Compound & Space group & Theory & Small-sphere absorption in water over the 400–700 nm range [μm²/μm³] & Small-sphere absorption in water over the 700–1350 nm range [μm²/μm³] \\
\hline
La2Pt6Sn & C2/m & r²SCAN & 15 & 4.3 \\
SrMgAu2Sn & I-4m2 & r²SCAN & 22 & 6.6 \\
Zr3RhIr2 & Immm & r²SCAN & 12 & 4.3 \\
La2Au4Ga3Si & P-4m2 & r²SCAN & 20 & 6.6 \\
RbBi2F8 & C2/m & r²SCAN & 2.8 & 7.2 \\
NpPtPH & P3m1 & r²SCAN & 13 & 7.1 \\
Ca3Sb4 & Cmcm & r2SCAN+rVV10 & 14 & 5.5 \\
Ba2RhZn2 & C2/m & r²SCAN & 22 & 7.1 \\